* amorphous SiO2 dried to 1.4 free OH per nm², with strained Si atoms exposed, bis(ethylcyclopentadienyl)ruthenium adsorbed on a full inhibitor layer of aniline (bound by aniline → C6H6N* + H*; 1.4 per nm²), less one molecule per cell,, 1.45 nm² cell: transition-state theory on r²SCAN+rVV10 (remark: not checked against measurements; crowded by its periodic images; one patch of a glass that a learned potential made; the slab has a lower form; with estimated vibrations) E_a(molecular desorption, 250 °C) in the Arrhenius rate law 1.00 eV, log10 of the pre-exponential factor for molecular desorption in s⁻¹ at 250 °C 18.2, decadic logarithm of the molecular desorption rate constant in s⁻¹ at 150 °C 6.4, decadic logarithm of the molecular desorption rate constant in s⁻¹ at 250 °C 8.6, decadic logarithm of the molecular desorption rate constant in s⁻¹ at 350 °C 10.2
* bare W(110), reaction [C3H4F3S]* + MoCl5 → Cl* + [C3H4F3S]MoCl4 at a full inhibitor layer of CF3C2H4SH (bound by CF3C2H4SH → C3H4SF3* + ½ H2; 6.1 per nm²), 1.48 nm² cell, gas at 10 Pa: transition-state theory on r²SCAN+rVV10 (remark: not checked against measurements; from a constrained structure, not a true saddle; the top may be a constrained point on the way into the layer; with estimated vibrations) log10 of the pre-exponential factor for the reaction from the adsorbed state in s⁻¹ at 400 °C 11.8, base-10 logarithm of the unimolecular rate constant from the adsorbed state in s⁻¹ at 400 °C -27.2
* hydroxylated monoclinic HfO2(-111), with 2.3 terminal OH and 2.3 bridging OH per nm², reaction O-H* + Ru(EtCp)2 → O-Ru(EtCp)* + EtCpH (Ru(EtCp)2 = bis(ethylcyclopentadienyl)ruthenium) at a full inhibitor layer of aniline (bound by aniline + OH* → C6H6N* + H2O; 4.6 per nm²), less one molecule per cell,, 1.31 nm² cell, gas at 10 Pa: transition-state theory on rev-vdW-DF2//r²SCAN+rVV10 (remark: not checked against measurements; from a constrained structure, not a true saddle; with estimated vibrations) Arrhenius activation energy E_a with the adsorbed state as initial state, T = 250 °C 6.37 eV, base-10 logarithm of the unimolecular rate constant from the adsorbed state in s⁻¹ at 250 °C -48.2, log10 of the reaction probability at 250 °C -60.7
* pristine (100) surface of TiN, reaction Ru(cymene)(chd) → Ru(cymene)* + chd* (Ru(cymene)(chd) = (1,3-cyclohexadiene)(p-cymene)ruthenium) at a full inhibitor layer of acetylacetone (enol) (bound by Hacac → C5H7O2* + ½ H2; 3.4 per nm²), 1.78 nm² cell: optB88-vdW//r²SCAN+rVV10 (remark: not checked against measurements; a surface atom is drawn up, over an unknown barrier; from a constrained structure, not a true saddle; its electronic state is in doubt) activation barrier from the adsorbed state 6.98 eV